crystal  space group  system  method  remark  result
hexagonal lanthana  -  (F_O + Al_La) complex, charge 0, spin 1/2, on the O site with 6 La at a mean 2.73 Å, about C1 symmetry, nucleus: La with 7 O at 2.41 to 2.97 Å, 3.76 Å from the atom with the most spin  DD-PBE0 on HSE06 geometries  the cell is far too small for this state  Voronoi spin population of the atom 0.112 electrons
hexagonal niobium disilicide (NbSi2)  No. 180  P on Si's site near Si on Nb's site  RPBE + defect scattering theory  not checked against measurements; less reliable, as a host atom has left its site; another form has nearly the same energy  isotropic average of the dilute-limit defect resistivity per at.% 65.3 μΩ cm per at.%
gas-phase dissociative ionization e⁻ + BMe2(OPh) → BMe2 + OPh⁺ + 2 e⁻  -  -  B2GP-PLYP-D3(BJ)//ωB97X-D3(BJ)  not checked against measurements  0 K thermochemical threshold energy 13.59 eV
aqueous Ge(OH)F2-SiH3 + F⁻ reaction (Ge–Si cleavage, SiGe cluster model)  -  3 added explicit waters, c(etchant) = 1 mol/L, along the associative path  DLPNO-CCSD(T)/CBS//B3LYP-D4 plus ωB97M-V/SMD solvation  this method missed its lab check  Gibbs free energy of the reactant complex relative to the separated reactants at 25 °C 24.7 kJ/mol; G(adduct intermediate) − G(separated reactants) at 25 °C 7.8 kJ/mol; Gibbs energy of the second transition state relative to the separated reactants (Ge-O forms, Ge-Si breaks and H transfer, 25 °C) 176.5 kJ/mol; Gibbs free energy change from the separated reactants to the product complex at 25 °C -16.7 kJ/mol
3R-molybdenum disulphide  No. 160  W_i, at the chemical-potential limit giving the lowest formation energy, Δμ(W) = 0 eV (elemental reference)  r2SCAN+rVV10 with HSE06 band edges  a lower state may be missing; the defect may not keep this charge in a larger cell; not checked against measurements  formation energy (charge -2, Fermi level at VBM) 7.20 eV
monoclinic zirconium dioxide  -  Ni_Zr, spin magnetic moments of 1 and 2 μB in charge states +1 and 0, respectively  r²SCAN  the same atoms are lower as another defect; the spin is unsure; a lower electronic state was found; such values missed their lab check  FWHM at 0 K of the luminescence from electron capture by a centre of charge +1 0.56 eV
V_Si near the interface of HfO2 over SiO2 on Si0.75Ge0.25(001) biaxially strained to Si  -  d = 1.6 Å from interface 4 into Si0.75Ge0.25, bottom (001) face of Si0.75Ge0.25 facing SiO2, 4-fold Si coordination  TASK  one site in one model; shallow levels aren't counted; includes a wider rearrangement of the stack  q(E_F = E_VBM), Si0.75Ge0.25 0.00 e; thermodynamically stable charge state at E_F = E_CBM in Si0.75Ge0.25 -1 e
amorphous In-Zn oxide (In:Zn = 5:1)  -  O atom (bonded to 2 In and 1 Zn; to 3 In and 1 Zn without the defect; 2.61 Å from the defect) at interstitial H (charge +1; as a hydroxyl; nearest metals In at 2.6 Å, In at 2.7 Å, In at 2.8 Å, In at 2.9 Å and In at 3.0 Å)  r²SCAN  such values missed their lab check; a learned potential made the glass  oxygen-17 quadrupolar coupling C_Q 3.32 MHz; η (EFG) 0.49
bare AlN(10-10) surface  -  surface Al atom (bonded to 3 N, and to N of the adsorbate; level with the adsorbate-free surface's top heavy atom) beside reacted SiH3(NMe2) (split into C2H8NSi (on Al and N) and H (on Al)), surface coverage 1.08 nm⁻²  r2SCAN+rVV10  other products may be lower  distance from Al to its nearest bonded N neighbour 1.79 Å; longest Al–N bond 1.88 Å; aluminum–nitrogen bond distance to the adsorbate 2.01 Å
the aqueous cleavage of the Ga-O bond of Ga(OH)2(H2O)-OIn(OH)2(H2O) (a cluster model of an oxide of In, Ga, Zn or Sn, such as IGZO or ITO) by oxalic acid  -  3 further explicit waters, etchant at 1 mol/L, a path on which the metal first binds the new group  ωB97M-V/SMD//B3LYP-D4  this method missed its lab check; the metal has fewer neighbors than in many solids, so may react far more easily than its film; the metal may hold too few waters; ωB97M-V's barriers on metals are below measured ones; forms with a further bridge, which can be much lower, were left out  ΔE‡_elec(gas) contribution to ΔG‡ (25 °C) 36.3 kJ/mol; continuum solvation contribution to the Gibbs energy of activation at 25 °C 32.5 kJ/mol; zero-point component ΔE_ZPE of the Gibbs activation energy at 25 °C -12.2 kJ/mol; thermal contribution to the activation enthalpy (excluding zero-point energy) at 25 °C 1.5 kJ/mol; −TΔ‡S (25 °C) -3.6 kJ/mol
the gas-phase oxidative addition Rh(Me-amd)(CO)2 + HBr → RhH(Me-amd)Br(CO)2  -  Me-amd: N,N'-dimethylacetamidinate  PBE0-D3(BJ)//ωB97X-D3(BJ)  the same calculation in ωB97M-V missed its lab check on transition metals' reaction enthalpies; the path may end in a higher isomer of the product  Δ_rH(298 K) -42.4 kJ/mol
pristine cobalt (0001) substrate  -  O atom (in C5MoO5; bonded to C, and to Co of the surface; one of 2 alike) of the adsorbed product of the step Mo(CO)6 → Mo(CO)5* + CO*, surface coverage 1.19 nm⁻²  PBEsol ΔSCF on r2SCAN+rVV10 geometries  not checked against measurements; the product may have lower forms  O 1s XPS chemical shift (work function of the adsorbate-free surface added) from O bound to C in gas-phase molybdenum hexacarbonyl -3.64 eV